According to PET-MAD-S 1.6 (machine-learned potential), MgIrZn2 in I-4m2, tetragonal has a VRH shear modulus G of 58.29 GPa, an E_Hill of 151.2 GPa, an elastic modulus C11 of 166.4 GPa, an elastic modulus C12 of 111.2 GPa, an elastic modulus C13 of 97.16 GPa and an elastic modulus C33 of 174.4 GPa.

According to HSE06, As_Al in A15 V3Al (1 in 8) (remark: doubtful: the cells may be in different spin or electronic states, so their differences needn't come from the stated change) has a near-Fermi-level density of states (DOS, window half-width ≈ 0.4 eV) of 0.664 states/eV per atom, a spin polarization near EF of -30.48 %, a net spin magnetisation per cell of 13.78 Bohr magnetons and a maximum local spin moment of 1.044 Bohr magnetons.

According to HSE06, Ni_Nb in NbAu2 in P6/mmm, hexagonal (1 in 9) (remark: doubtful) has a ΔE_sub of 1.73 eV.

According to r2SCAN+SOC, the (311) face of silver in Fm-3m, cubic (8.6 Å film) has a WF of 4.17 eV. In the lab, Ag (Fm-3m) shows a work function of 4.7 eV (mean of literature values).

According to r2SCAN, a neutral Au vacancy in SrAuBi in P63/mmc (24-atom cell, from the pure elements) (remark: doubtful) has a formation enthalpy of 0.53 eV.

According to TASK, Ca_Na (7-fold site) in Na2PdS2 in Cmc2_1, orthorhombic (1 in 12) has a theoretical maximum bandgap in the neighbourhood of the Fermi energy of 1.439 eV and a theoretical HOMO-LUMO energy gap ΔEHL of 0.000 eV.

At the MACE-MPA-0 (machine-learned potential) level, TiNb2Ge6 in C222, orthorhombic shows a lowest q = 0 optical phonon frequency ν_opt (minus sign if imaginary) of 114.2 cm-1.

According to r2SCAN, CrTa2NbC4 in R3m, rhombohedral has a near-Fermi-level density of states (DOS, window half-width ≈ 0.4 eV) of 0.306 states/eV per atom, a spin polarization near EF of 0.17 % and a maximum local spin moment of 2.237 Bohr magnetons.

According to PET-OMat-S (machine-learned potential), the (0001) face of Pd2Ag7 in P-31m, trigonal (6.9 Å film) has a surface energy σ of 0.77 J m⁻².

At the r2SCAN level, Ru5Ir6Co in Immm, orthorhombic shows a net spin moment of 0.19 μB/atom.

At the HISS level, Pb_Bi (site 2 of 3) in BaSrMg2Bi4 in I4mm, tetragonal (1 in 20) (remark: doubtful) shows a net spin magnetisation per cell of 0.500 Bohr magnetons and a maximum local spin moment of 0.045 Bohr magnetons.

At the PBEsol level, neutral I_Te in vacancy-ordered double perovskite rubidium hexaiodotellurate in P4/mnc, tetragonal (36-atom cell, from the pure elements) shows a formation enthalpy of 1.73 eV.

According to r2SCAN, In2GeO in Fdd2, orthorhombic has a V/N of 21.8 A^3/atom.

At the r2SCAN level, Ca3Ag7Zn2 in R-3m, rhombohedral shows a ΔEf of -0.23 eV/atom.

At the SCAN level, the (001) surface of SrHN in Cmcm (13.6 Å film) shows a valence band maximum below the vacuum level of 2.76 eV.

At the PBEsol level, Ni_Co (site 3 of 3) in Mn2Fe9Co5 in P4/mmm, tetragonal (1 in 10) shows a ΔE_sub of 0.31 eV.